Q: What does GGA-PBEsol give for the (110) tetragonal Mg2ZrRh surface (P4mm) (film thickness 9.2 Å)?
A: The density of states within about 0.2 eV of the Fermi level is 0.781 states/eV per atom.

Task: estimate the HSE result for the (110) cubic Rh2CuAl surface (Fm-3m) (film thickness 10.4 Å) (remark: doubtful).
Answer: density of states within about 0.2 eV of the Fermi level 0.454 states/eV per atom

Task: estimate the GGA-PBEsol result for a slab cut parallel to the (110) plane of MnPtCuAl (approx. thickness 11 Å, In instead of the outermost Al).
Answer: density of states within about 0.2 eV of the Fermi level 0.475 states/eV per atom, spin polarisation near the Fermi level -16.32 % and largest spin moment on one atom 3.817 μB

Q: What does LDA give for the (11-20) trigonal TaWMo2C4 surface (P3m1) (film thickness 4.4 Å)?
A: The density of states within about 0.2 eV of the Fermi level is 0.678 states/eV per atom.

Task: estimate the HSE result for the (100) tetragonal YNiCuSi2 surface (I-4m2) (film thickness 9.8 Å).
Answer: density of states within about 0.2 eV of the Fermi level 0.439 states/eV per atom

Task: estimate the LDA result for the (100) tetragonal TiCoGe2 surface (P4/nmm) (film thickness 9.2 Å).
Answer: density of states within about 0.2 eV of the Fermi level 0.636 states/eV per atom

Task: estimate the LDA result for a slab cut parallel to the (10-10) plane of YAgSn (thickness ≈ 8 Å).
Answer: density of states within about 0.2 eV of the Fermi level 0.628 states/eV per atom

Task: estimate the GGA-PBEsol result for the (10-11) rhombohedral Pd2NiSn4 surface (R-3m) (film thickness 7.2 Å).
Answer: density of states within about 0.2 eV of the Fermi level 0.448 states/eV per atom